Simulation summary

Task: estimate the r2SCAN result for rhombohedral Ca3 K1 Pd8 (space group R3m).
Answer: mass density 7.36 g/cm3, energy relative to competing phases -7 meV atom⁻¹, cohesive energy (E$_{coh}$) 3.89 eV per atom and density of states at the Fermi level 0.40 per eV per atom

Q: What does r2SCAN give for the orthorhombic Fe1 Ga1 Mn14 (110) surface (space group Cmmm)?
A: The surface energy per unit area is 1.69 J/m².